DFT results

Q: What does r²SCAN + SOC give for orthorhombic tantalum nickel selenide (remark: The undoped crystal's own electrons and holes change the coefficient by 10 μV/K or more up to 10²⁰ per cm³ at 300 K, up to 10²¹ at 600 K and up to 10²¹ at 900 K, and the second set's often at heavier doping and lower temperature too. Those values, of which some even have their sign reversed, hang on the overlap, and on giving electrons and holes the same relaxation time. r2SCAN can close a real gap)?
A: The undoped Seebeck coefficient (a, 300 K) is -6 μV/K.